AlH3 adsorbed on Al-terminated NiAl(100)
functional: rev-vdW-DF2
remark: this method missed its lab check on binding energies
harmonic free energy of adsorption at 10 Pa (200 °C): -1.60 eV
harmonic free energy of adsorption at 10 Pa (300 °C): -1.34 eV
harmonic free energy of adsorption at 10 Pa (400 °C): -1.08 eV